Calculated properties

MoPdTa$_{2}$(110) surface (space group P4/mmm, #123) (film thickness 6.9 Å) was studied in r2SCAN, where its mean distance to the nearest neighbour equals 2.686 Å, its distance between the film's outermost nuclei equals 4.521 Å and its shortest distance between two atoms equals 2.651 Å.
The (10-10) surface of Y4Zn3Al (space group R-3m) (5.8 Å film) was studied in r2SCAN, where its mean distance to the nearest neighbour equals 2.927 Å, its distance between the film's outermost nuclei equals 4.286 Å and its shortest distance between two atoms equals 2.833 Å.
Ir$_{2}$PdY$_{4}$(0001) surface (space group R$\bar{3}$m, #166) (film thickness 15.6 Å) was studied in r2SCAN, where its mean distance to the nearest neighbour equals 2.913 Å, its distance between the film's outermost nuclei equals 13.84 Å and its shortest distance between two atoms equals 2.896 Å.
Within PBEsol, a (101) slab of Ga$_{2}$PdSc$_{3}$ (~9 Å thick ({310} of the parent cubic lattice), outermost Ga replaced by In) is found to have a mean distance to the nearest neighbour of 2.796 Å, a height between the outermost atoms of 8.847 Å and a distance from a replaced site to the nearest atom of the rest of the film of 3.011 Å.
The (110) surface of orthorhombic NiGe (space group Pnma) (5.8 Å film) was studied in PBEsol, where its mean distance to the nearest neighbour equals 2.260 Å, its distance between the film's outermost nuclei equals 5.197 Å and its shortest distance between two atoms equals 2.219 Å.
Pt$_{2}$Ru$_{5}$(010) surface (space group Immm, #71) (film thickness 9.5 Å) was studied in r2SCAN, where its mean distance to the nearest neighbour equals 2.610 Å, its distance between the film's outermost nuclei equals 7.604 Å and its shortest distance between two atoms equals 2.541 Å.
CTaZr(110) surface (space group C2/m, #12) (film thickness 6.1 Å) was studied in r2SCAN, where its mean distance to the nearest neighbour equals 2.145 Å, its distance between the film's outermost nuclei equals 5.226 Å and its shortest distance between two atoms equals 2.069 Å.
Within PBEsol, a (110) film of MgTi2Mo (about 9 Å thick (on the ordered crystal's own axes), with Cd for the outermost Mg) is found to have a mean distance to the nearest neighbour of 2.640 Å, a height between the outermost atoms of 6.614 Å and a distance from a replaced site to the nearest atom of the rest of the film of 2.866 Å.
Within HSE06, the (001) surface of Ba2HfS2Se2 (space group I4/mmm) (16.2 Å film) is found to have a mean distance to the nearest neighbour of 2.765 Å, a distance between the film's outermost nuclei of 13.64 Å and a shortest distance between two atoms of 2.481 Å.
BaBi$_{3}$(311) surface (space group Pm$\bar{3}$m, #221) (film thickness 6.1 Å) was studied in r2SCAN, where its mean distance to the nearest neighbour equals 3.183 Å, its distance between the film's outermost nuclei equals 5.917 Å and its shortest distance between two atoms equals 2.963 Å.
AgCu$_{2}$(110) surface (space group I4/mmm, #139) (film thickness 7.7 Å) was studied in r2SCAN, where its mean distance to the nearest neighbour equals 2.491 Å, its distance between the film's outermost nuclei equals 6.059 Å and its shortest distance between two atoms equals 2.400 Å.
Within r2SCAN, the (11-20) surface of BaAuO2 (space group R-3m) (8.4 Å film) is found to have a mean distance to the nearest neighbour of 2.080 Å, a distance between the film's outermost nuclei of 6.131 Å and a shortest distance between two atoms of 1.890 Å.
Within r2SCAN, AsCNbZr(11$\bar{2}$0) surface (space group P$\bar{3}$m1, #164) (film thickness 5.0 Å) is found to have a mean distance to the nearest neighbour of 2.289 Å, a distance between the film's outermost nuclei of 3.952 Å and a shortest distance between two atoms of 2.120 Å.
The (110) surface of WMo3 (space group Fm-3m) (8.9 Å film) was studied in r2SCAN, where its mean distance to the nearest neighbour equals 2.656 Å, its distance between the film's outermost nuclei equals 6.583 Å and its shortest distance between two atoms equals 2.629 Å.
Within r2SCAN, the (100) surface of beta-PbO2 (space group P42/mnm) (10.0 Å film) is found to have a mean distance to the nearest neighbour of 2.145 Å, a distance between the film's outermost nuclei of 9.647 Å and a shortest distance between two atoms of 2.126 Å.
The (101) surface of Nb5Mo4Al (space group P4/mmm) (9.5 Å film) was studied in r2SCAN, where its mean distance to the nearest neighbour equals 2.668 Å, its distance between the film's outermost nuclei equals 8.763 Å and its shortest distance between two atoms equals 2.530 Å.
Within r²SCAN+D3(BJ), a free-standing 2D crystal of MoS$_{2}$Se$_{2}$Ta (space group P2/m, #10) (number of layers: 1) is found to have a mean distance to the nearest neighbour of 2.466 Å, a height between the outermost atoms of 3.212 Å, a lattice constant a of 3.330 Å and a lattice constant b of 5.775 Å.
The (010) surface of CrFe2Rh3 (space group Cmmm) (11.2 Å film) was studied in PBEsol (remark: doubtful), where its mean distance to the nearest neighbour equals 2.523 Å, its distance between the film's outermost nuclei equals 9.441 Å and its shortest distance between two atoms equals 2.506 Å.
The (100) surface of Sr2Sc2Bi2S (space group I4/mmm) (7.3 Å film) was studied in r2SCAN, where its mean distance to the nearest neighbour equals 2.818 Å, its distance between the film's outermost nuclei equals 5.323 Å and its shortest distance between two atoms equals 2.441 Å.
Within r2SCAN, Pd$_{3}$Sr$_{2}$(110) surface (space group Cmce, #64) (film thickness 7.2 Å) is found to have a mean distance to the nearest neighbour of 2.784 Å, a distance between the film's outermost nuclei of 6.341 Å and a shortest distance between two atoms of 2.616 Å.
Within r2SCAN, tricopper germanide(10$\bar{1}$0) surface (space group P6$_{3}$/mmc, #194) (film thickness 13.6 Å) is found to have a mean distance to the nearest neighbour of 2.534 Å, a distance between the film's outermost nuclei of 12.16 Å and a shortest distance between two atoms of 2.486 Å.
Within r²SCAN+rVV10, a free-standing 2D crystal of FeNb$_{2}$S$_{6}$ (space group C2/m, #12) (2 layers thick) is found to have a mean distance to the nearest neighbour of 2.353 Å, a height between the outermost atoms of 9.585 Å and a mean spacing of the layers of 5.981 Å.
CoGeNiSi(110) surface (space group Pmm2, #25) (film thickness 6.7 Å) was studied in PBEsol, where its mean distance to the nearest neighbour equals 2.322 Å, its distance between the film's outermost nuclei equals 4.671 Å and its shortest distance between two atoms equals 2.282 Å.
The (001) surface of Mg2IrZn2 (space group C2/c) (13.2 Å film) was studied in r2SCAN, where its mean distance to the nearest neighbour equals 2.597 Å, its distance between the film's outermost nuclei equals 11.85 Å and its shortest distance between two atoms equals 2.434 Å.
Within r2SCAN, the (100) surface of Mg2ZrRh (space group I4/mmm) (8.6 Å film) is found to have a mean distance to the nearest neighbour of 2.748 Å, a distance between the film's outermost nuclei of 7.097 Å and a shortest distance between two atoms of 2.583 Å.
A (10-10) film of Hf6Sb2As (about 13 Å thick (on the ordered crystal's own axes), with Zr for the outermost Hf) was studied in PBEsol, where its mean distance to the nearest neighbour equals 2.767 Å, its height between the outermost atoms equals 11.09 Å and its distance from a replaced site to the nearest atom of the rest of the film equals 2.737 Å.
Mn$_{7}$Nb$_{6}$(10$\bar{1}$1) surface (space group R$\bar{3}$m, #166) (film thickness 12.4 Å) was studied in PBEsol, where its mean distance to the nearest neighbour equals 2.503 Å, its distance between the film's outermost nuclei equals 11.76 Å and its shortest distance between two atoms equals 2.295 Å.
HgSSe$_{3}$Zn$_{3}$(010) surface (space group Cm, #8) (film thickness 8.0 Å) was studied in HSE06, where its mean distance to the nearest neighbour equals 2.389 Å, its distance between the film's outermost nuclei equals 6.779 Å and its shortest distance between two atoms equals 2.274 Å.
Within PBEsol, a (100) slab of IrNi$_{4}$ (~8 Å thick ({310} of the parent cubic lattice), outermost Ni replaced by Pt) is found to have a mean distance to the nearest neighbour of 2.471 Å, a height between the outermost atoms of 7.853 Å and a distance from a replaced site to the nearest atom of the rest of the film of 2.491 Å.
Within r2SCAN, the (10-10) surface of NiAuIn2 (space group P-3m1) (3.6 Å film) is found to have a mean distance to the nearest neighbour of 2.580 Å, a distance between the film's outermost nuclei of 2.019 Å and a shortest distance between two atoms of 2.572 Å.
A sheet of TaMoSe4 (space group Cm) (1 layer) was studied in r²SCAN+D3(BJ), where its mean distance to the nearest neighbour equals 2.547 Å, its height between the outermost atoms equals 3.406 Å, its lattice constant a equals 3.384 Å and its lattice constant b equals 11.70 Å.
The (100) surface of In3Al2P3As2 (space group Imm2) (4.1 Å film) was studied in HSE06, where its mean distance to the nearest neighbour equals 2.411 Å, its distance between the film's outermost nuclei equals 3.755 Å and its shortest distance between two atoms equals 2.275 Å.